First-principles data

Pu2Te5 (space group Cmcm) by r2SCAN+D4 => enthalpy of formation -1.08 eV atom⁻¹
Sr3BiN (space group Pm-3m) by DFT (r2SCAN) => net magnetization 0.00 μB/atom
In3S4 (space group Fd-3m) by r2SCAN+rVV10, from the Fermi surface => average Drude plasma frequency 3.64 eV
β″-MgAl3 (110) surface by DFT (r2SCAN) => E_surf 0.97 J m⁻²